Y2PtSi (Amm2), neutral V(Si), 24-atom cell, from the pure elements by r2SCAN meta-GGA -> formation energy 1.77 eV
Bi5AsSb2Se4Te8 (Pm) by r2SCAN+D3(BJ) -> volume 31.5 Å³ per atom
GaAlAsSb(11-20) (R3m), 10.4 Å film by HSE03 -> ionization energy 5.15 eV
Ti4Ru5Si (P4/mmm) by PET-OMAD-S (machine-learned potential) -> bulk modulus 220 GPa
BiO2(001) (C2/c), 9.3 Å film by SevenNet-0 (machine-learned potential) -> surface energy 0.82 J/m²
InGa6AlN8 (F-43m), neutral In(i), 32-atom cell, from the pure elements by DFT (PBEsol) -> formation energy 9.33 eV
K2P3 (Fmmm), neutral P interstitial, 30-atom cell by DFT (PBEsol) (remark: doubtful) -> net spin moment of the cell 0.108 μB, largest spin moment on one atom 0.013 μB
HPN2 (P212121), (100) surface, 9.3 Å film by HSE06 hybrid DFT -> ionization energy 6.62 eV
CrIr2Pd(10-10) (R-3m), 7.7 Å film by r2SCAN meta-GGA -> work function 4.86 eV
Mg2NiBr6 (C2/m), two-dimensional structure, 1 layer by rVV10 -> formation energy -1.33 eV per atom
Ca2Rh(111) (Fm-3m), 3.9 Å film by optB86b-vdW -> density of states within about 0.2 eV of the Fermi level 0.808 states/eV per atom
Au8AgZn6, (0001) surface slab, about 11 Å thick (on the ordered crystal's own axes), with Pd for the outermost Au by DFT (PBEsol) (remark: doubtful: the k-mesh, or the interpolation on it, may be too coarse) -> work function 4.80 eV
YLu2ScO6 (R3), S(O) (site 1 of 2), 1 in 24 by DFT (PBEsol) -> calculated widest gap near the Fermi level 3.811 eV, calculated gap between filled and empty levels 3.811 eV
CoNiCu2 (P3m1) by MACE-MPA-0 (machine-learned potential) -> bulk modulus 160 GPa
Fe2IrCo5 (I4/mmm), neutral Co-on-Fe antisite, 32-atom cell by r2SCAN+rVV10 -> density of states within about 0.4 eV of the Fermi level 0.704 states/eV per atom, spin polarisation near the Fermi level -64.37 %, net spin moment of the cell 63.74 μB, largest spin moment on one atom 3.001 μB
SrCaSn, (110) surface slab, about 11 Å thick, with Mg for the outermost Ca by N12-SX -> calculated band gap 0.65 eV
Hf2MnFe3 (R-3m) by DFT (PBEsol) -> density of states within about 0.4 eV of the Fermi level 1.011 states/eV per atom, spin polarisation near the Fermi level 6.55 %, largest spin moment on one atom 1.587 μB
MgLa2YO (P4/mmm), S(O), 1 in 6 by r2SCAN meta-GGA -> lattice constant a 5.280 Å, lattice constant c 4.793 Å, mean distance from the doped site to its 6 nearest neighbours 2.726 Å, change in volume per atom 4.653 %
Cr4BC (Fdd2) by r2SCAN meta-GGA -> density of states within about 0.4 eV of the Fermi level 0.730 states/eV per atom, energy of mixing from Cr2B and Cr2C in the Fddd structure -20.73 meV/atom
Sc2TiAs3(110) (I4/mmm), 5.3 Å film by WC -> density of states within about 0.2 eV of the Fermi level 0.429 states/eV per atom
Pd3Pt3AlIn (C2/m) by optB88-vdW -> density of states within about 0.4 eV of the Fermi level 0.765 states/eV per atom, shear modulus (Hill average) 56.39 GPa, Young's modulus (Hill average) 153.3 GPa, Poisson's ratio (Hill average) 0.359, longitudinal speed of sound in a polycrystal 4.331 km/s, transverse speed of sound in a polycrystal 2.031 km/s
NbW2Mo(110) (F-43m), 4.5 Å film by HSE06 hybrid DFT (remark: doubtful: it includes the strain energy of another functional's geometry) -> surface energy 3.22 J/m²
Hf6Zr2CN7 (Pmmm) by HISS -> density of states within about 0.4 eV of the Fermi level 0.220 states/eV per atom
ScPS4, neutral V(S) (site 2 of 4) in a sheet, 36-atom cell by N12-SX (remark: doubtful) -> electron affinity 4.03 eV